According to rev-vdW-DF2, Nb2W3Mo4 in P-3m1 has a density of states within about 0.2 eV of the Fermi energy of 0.500 states/eV per atom. At the HSE06 level, the (100) surface of VZnGa2 in I-4m2 (9.1 Å film) shows a density of states within about 0.2 eV of the Fermi energy of 0.264 states/eV per atom, a spin polarization ratio near the Fermi energy of -81.54 % and a maximum local spin moment of 2.296 μ_B.